| compound | symmetry | case | theory | remark | result |
|---|---|---|---|---|---|
| Be1 Ga1 | P-6m2, hexagonal | P = 8 GPa | PBE+D3(BJ) | - | electronic density of states near the Fermi level (within about 0.2 eV) 0.325 states/eV per atom |
| Ag1 O1 S1 Y1 | I-4m2, tetragonal | P = 2 GPa | GGA-PBE | - | V/N 17.9 Å³/atom |
| Ge5 Pb1 | P3m1, trigonal | - | MACE-MPA-0 (machine-learned potential) | - | V/N 26.1 Å³/atom |
| As1 Cd2 Cl1 | P3m1, trigonal | - | DFT-LDA | without LO-TO splitting | top zone-centre optical mode 229 1/cm |
| Ag1 Au1 Br2 | R-3m, rhombohedral | - | PET-OMat-S (machine-learned potential) | - | lowest zone-centre optic mode frequency (negative when imaginary) -60.38 1/cm |
| Cr2 Hf1 N4 Ti1 | P2/m, monoclinic | - | WC | - | electronic density of states near the Fermi level (within about 0.2 eV) 0.241 states/eV per atom; DOS spin polarization near E_F -69.81 %; highest spin moment of any atom 2.310 μB |
| ordered Hf0.5Zr0.5N | P4/mmm, tetragonal | (001) plane strained biaxially by -3% | GGA-PBEsol | without LO-TO splitting | top zone-centre optical mode 606 1/cm |
| Cs1 Li1 O6 Ta2 | Fm-3m, cubic | - | vdW-DF-cx | doubtful: it includes the strain energy of another functional's geometry | formation energy from the elements -2.61 eV per atom |